DFT results

## As4 Ba5 Pd4 [Immm], temperature: 1200
PET-MAD, by classical dynamics results
mean linear thermal expansion coefficient from 300 to 1200 K by molecular dynamics with a universal interatomic potential: 18.5 ×10⁻⁶ K⁻¹